DFT results

The (22-1) face of clinopyroxene SrMnGe$_2$O$_6$ was studied in r2SCAN, where its surface energy per unit area equals 0.90 J m⁻².
Within r2SCAN, the (001) face of ordered ZnSiSb$_{0.5}$P$_{1.5}$ (C2) (remark: may be polar) is found to have a surface energy per unit area of 0.94 J m⁻².
The (001) face of MnFeB (Fmmm) was studied in r2SCAN, where its surface energy per unit area equals 2.79 J m⁻².
Within r2SCAN, the (001) face of LaPd$_2$Al$_2$ (P4/nmm) is found to have a surface energy per unit area of 1.31 J m⁻².
Within r2SCAN, the (123) face of scheelite-type PbWO$_4$ (I4$_1$/a) is found to have a surface energy per unit area of 0.35 J m⁻².
The (010) face of Pb$_5$Ti$_5$O$_{14}$ (P1) was studied in PBEsol, where its surface energy per unit area equals 0.72 J m⁻².
Within r2SCAN+rVV10, the (101) face of Y$_4$CN (Imma) is found to have a surface energy per unit area of 1.38 J m⁻².
The (120) face of Nb$_3$Ga (P4$_2$/n) was studied in PBEsol, where its surface energy per unit area equals 2.29 J m⁻².
Within r2SCAN, the (100) face of Na$_3$Ga$_3$Te$_2$O$_{12}$ garnet (remark: may be polar) is found to have a surface energy per unit area of 1.58 J m⁻².
Within r2SCAN, the (20-1) face of TiGe$_{11}$N$_{16}$ (Pm) (remark: may be polar) is found to have a surface energy per unit area of 1.65 J m⁻².
The (110) face of TlVO$_3$ (Pbcm) was studied in r2SCAN+rVV10, where its surface energy per unit area equals 0.43 J m⁻².
Within r2SCAN+rVV10, the (001) face of InSb$_2$Se (P4/mmm) is found to have a surface energy per unit area of 0.51 J m⁻².
The (111) face of Cr3Si-type Mo$_3$Si was studied in PBEsol, where its surface energy per unit area equals 3.22 J m⁻².
The (112) face of YMgCo$_2$Ni$_2$ (Imm2) was studied in r2SCAN, where its surface energy per unit area equals 1.87 J m⁻².
Within PBEsol, the (111) face of NbRe (Cmmm) is found to have a surface energy per unit area of 3.05 J m⁻².
The (110) face of Mn$_2$Co$_3$Al (Cmmm) was studied in r2SCAN, where its surface energy per unit area equals 2.49 J m⁻².
Within r2SCAN, the (001) surface of NbRu (P4/mmm) is found to have a surface energy per unit area of 2.45 J m⁻².
The (001) face of ordered Hg$_{0.2}$Cd$_{0.8}$Te (I-4m2) was studied in r2SCAN+rVV10, where its surface energy per unit area equals 0.23 J m⁻².
The (101) face of Cd$_{11}$In(CN$_2$)$_{12}$ (C2/m) was studied in r2SCAN, where its surface energy per unit area equals 0.27 J m⁻².
Within r2SCAN, the (102) face of Rh$_2$CdSi (P4/mmm) is found to have a surface energy per unit area of 1.55 J m⁻².
Within r2SCAN+rVV10, the (10-17) face of Bi$_3$SbTe$_6$ (R3m) is found to have a surface energy per unit area of 0.44 J m⁻².
The (001) surface of La2RhSi (Amm2) was studied in r2SCAN+rVV10, where its surface energy per unit area equals 0.84 J m⁻².
Within PBEsol, the (110) face of LiTiCoGe (F-43m) (spin-restricted) is found to have a surface energy per unit area of 1.99 J m⁻².
Within r2SCAN+rVV10, the (150) face of LaGe (Cmcm) is found to have a surface energy per unit area of 1.13 J m⁻².